r2SCAN on r2SCAN+rVV10 geometries gives intact adsorbed AlMeCl2 on monoclinic HfO₂(1̄11) hydroxylated to 2.3 bridged and 2.3 terminal OH groups/nm² (at a coverage of 0.76/nm²) (remark: a bond of the surface opens) an adsorbate-induced vacuum level shift relative to the adsorbate-free surface of 0.42 eV. r2SCAN on r2SCAN+rVV10 geometries gives the adsorbed product of the step O-H* + TiCl4 → O-TiCl3* + HCl on Si₀.₅Ge₀.₅(100) slab with one Si-bound OH and one Ge-bound H per dimer, alternating between the two sides of the row (at a coverage of 0.82/nm²) (remark: one random arrangement of the alloy; the product may have lower forms) an adsorbate-induced vacuum level shift relative to the adsorbate-free surface of 0.57 eV. r2SCAN on r2SCAN+rVV10 geometries predicts that intact adsorbed EtOH on 4H-SiC slab with a bare (112̄0) face (at a coverage of 0.93/nm²) (remark: at best metastable, as a reacted form is lower) has an adsorbate-induced vacuum level shift relative to the adsorbate-free surface of -0.91 eV. r2SCAN on r2SCAN+rVV10 geometries predicts that the adsorbed product of the step O-H* + O-VO(OiPr)2* → (O)2VO(OiPr)* + iPrOH (earlier: VO(OiPr)3 binds at O-H and loses OiPr as iPrOH) on amorphous SiO₂ with a surface OH density of 4.1 nm⁻² (at a coverage of 0.69/nm²) (remark: one small patch, and a learned potential made the glass; the surface is metastable, as it has a lower form; the product may have lower forms) has an adsorbate-induced vacuum level shift relative to the adsorbate-free surface of -0.29 eV.